First-principles data

Within AM05, CaNi4Ga6 (space group No. 187) (remark: doubtful: it includes the strain energy of another functional's geometry) is found to have an enthalpy of formation of -0.44 eV atom⁻¹.